tetragonal ZrOS (P4/nmm)
functional: HSE06
calculated Eg: 1.60 eV

Ag2HgSnTe2Se2 (No. 5), (100) surface plane
functional: r2SCAN+rVV10
remark: may be polar
γ_surf: 0.67 J m-2